| Crystal | Symmetry | System | Functional | Remark | E_f [eV atom⁻¹] |
|---|---|---|---|---|---|
| Ru5RhPt2 | P3m1 | - | DFT (PBEsol) | - | 0.00 |
| TaRh2B4 | No. 71 | - | DFT (r2SCAN) | - | -0.56 |
| Pb2ZnWO6 | No. 225 | - | DFT (r2SCAN) | - | -1.79 |
| Mg2Sc2Pd3Pt9 | No. 8 | Cm ordered phase, 33% dissimilar pairs | DFT (PBEsol) | - | -0.78 |
| PuSn | No. 225 | - | DFT-LDA | not the ground state | 0.06 |
| ScCuZnAl | No. 216 | - | RPA@r2SCAN | - | -0.38 |
| MoRu2Ni | P4/mmm | - | hybrid DFT (HSE06) | doubtful: it includes the strain energy of another functional's geometry | 0.02 |
| Mg2Zn3S2Te3 | No. 160 | - | WC | doubtful: it includes the strain energy of another functional's geometry | -0.64 |
| Ni3PO7 | R3m | - | DFT (PBEsol) | not the ground state; doubtful | -1.14 |
| AuPd2In2 | No. 107 | - | PET-OMat-S (machine-learned potential) | - | -0.25 |
| CdHgZn2Te4 | No. 6 | - | DFT (PBEsol) | - | -0.32 |
| Sn2Te | No. 63 | - | DFT (PBEsol) | - | -0.08 |